Computed values

With r²SCAN+rVV10, we obtain for anti-Ruddlesden–Popper Ca₄Bi₂O a highest mode slope of 14.8 cm-1/GPa, a highest mode Gruneisen parameter of 2.31, a least Gruneisen parameter of modes from 50 cm-1 of 0.37 and a bulk modulus of 51 GPa.
Calculations on holes in Ca₂MgAs₂ (Cmc2₁, No. 36) with r²SCAN with spin–orbit coupling yield a highest power factor over relaxation time (300 K) of 5.5 ×10¹⁰ W/(m K² s), a highest power factor over relaxation time (600 K) of 18 ×10¹⁰ W/(m K² s) and a highest power factor over relaxation time (900 K) of 32 ×10¹⁰ W/(m K² s).
With HSE06 with spin–orbit coupling, we obtain for electrons in MgBe₂S₃ (Cc, No. 9) a highest power factor over relaxation time (300 K) of 5.8 ×10¹⁰ W/(m K² s), a highest power factor over relaxation time (600 K) of 20 ×10¹⁰ W/(m K² s) and a highest power factor over relaxation time (900 K) of 37 ×10¹⁰ W/(m K² s).
With HSE06 with spin–orbit coupling, we obtain for holes in C₅H₆BiCl₄N (Cc, No. 9) a Seebeck coefficient at 300 K (doping 1e+18 per cm³) of 583 μV/K, a Seebeck coefficient at 300 K (doping 1e+19 per cm³) of 386 μV/K, a Seebeck coefficient at 300 K (doping 1e+20 per cm³) of 199 μV/K and a Seebeck coefficient at 300 K (doping 1e+21 per cm³) of 73 μV/K.
Calculations on holes in Li3SmBi2 (P-3m1) with r²SCAN with spin–orbit coupling (remark: The undoped crystal's own electrons and holes change the coefficient by 10 μV/K or more up to 10²⁰ per cm³ at 300 K, up to 10²⁰ at 600 K and up to 10²⁰ at 900 K, and the second set's often at heavier doping and lower temperature too. Those values, of which some even have their sign reversed, hang on the overlap, and on giving electrons and holes the same relaxation time. r2SCAN can close a real gap. In the DFT code and without spin-orbit coupling, HSE06 gives these bands no gap) yield a Seebeck coefficient at 300 K (doping 1e+18 per cm³) of -14 μV/K, a Seebeck coefficient at 300 K (doping 1e+19 per cm³) of -13 μV/K, a Seebeck coefficient at 300 K (doping 1e+20 per cm³) of -8 μV/K and a Seebeck coefficient at 300 K (doping 1e+21 per cm³) of 16 μV/K.
Calculations on Cs₂H₂P₂O₇ (C2/c, No. 15) with r²SCAN yield an energy above hull of 0.0 meV/atom, a cohesive energy of 4.67 eV/atom and a density of 3.54 g/cm³.
Calculations on RbNbB₂O₆ (Pmn2₁, No. 31) with r²SCAN yield a powder d of 0.71 pm/V, a largest d with pump and harmonic polarised alike of 1.09 pm/V and a Miller ratio of 0.070 pm/V.
With r²SCAN, we obtain for NaZnAs (P4/nmm, No. 129) (at T = 300 K) a frequency below which heat is carried in 100 nm grains (50%) of 72 cm-1 and a frequency below which heat is carried in 100 nm grains (90%) of 157 cm-1.
With r²SCAN+rVV10, we obtain for Ba₆As₃O (Cmc2₁, No. 36) a mean on site force constant (Ba) of 60 N/m, a mean on site force constant (As) of 56 N/m and a mean on site force constant (O) of 70 N/m.
With r²SCAN with spin–orbit coupling, we obtain for holes in defect chalcopyrite mercury gallium telluride (remark: The undoped crystal's own electrons and holes change the coefficient by 10 μV/K or more up to 10¹⁸ per cm³ at 900 K, and the second set's often at heavier doping and lower temperature too. Those values hang on the gap, and on giving electrons and holes the same relaxation time. r2SCAN usually makes a gap too narrow. HSE06 gives these bands a gap of 1.25 eV) a Seebeck coefficient at 300 K (doping 1e+18 per cm³) of 338 μV/K, a Seebeck coefficient at 300 K (doping 1e+19 per cm³) of 178 μV/K, a Seebeck coefficient at 300 K (doping 1e+20 per cm³) of 102 μV/K and a Seebeck coefficient at 300 K (doping 1e+21 per cm³) of 38 μV/K.
With r²SCAN, we obtain for Zn₃P₂S₈ (P4̄n2, No. 118) (at T = 300 K) a lattice thermal conductivity within one 100 nm grain (a) of 2.1 W/(m K), a lattice thermal conductivity within one 100 nm grain (b) of 2.1 W/(m K) and a lattice thermal conductivity within one 100 nm grain (c) of 3.0 W/(m K).
Calculations on holes in CuP₄N₇ (Pmn2₁, No. 31) with r²SCAN with spin–orbit coupling yield a Seebeck coefficient at 900 K (doping 1e+18 per cm³) of 799 μV/K, a Seebeck coefficient at 900 K (doping 1e+19 per cm³) of 600 μV/K, a Seebeck coefficient at 900 K (doping 1e+20 per cm³) of 402 μV/K and a Seebeck coefficient at 900 K (doping 1e+21 per cm³) of 199 μV/K.
Calculations on BaAuF₄ (I4/mcm, No. 140) with r²SCAN and HSE06 yield a highest polar longitudinal frequency of 475 cm-1.
Calculations on ordered Ga₀.₂₅Al₀.₇₅N (Pmn2₁, No. 31) with r²SCAN yield a rms displacement along one axis at 298 K (Ga) of 0.056 Å, a rms displacement along one axis at 298 K (Al) of 0.056 Å and a rms displacement along one axis at 298 K (N) of 0.059 Å.
With r²SCAN, we obtain for vanadium tetraphosphide (C2/c, No. 15) (at T = 300 K) a cubic forces at classical thermal displacements percent of harmonic of 15, a four phonon percent of heat carrying phonons scattering of 4 and a tunnelling percent of conductivity of 1.
With r²SCAN, we obtain for Cs₄Mg₃H₁₀ (Cmce, No. 64) an energy above hull of 0.0 meV/atom, a cohesive energy of 2.18 eV/atom and a density of 3.24 g/cm³.